Q: What does r2SCAN+rVV10 give for hexagonal KGeAs [P6_3mc, no. 186]?
A: The Pekar factor 1/ε_∞ − 1/ε_0 for hot-carrier cooling is 0.0221.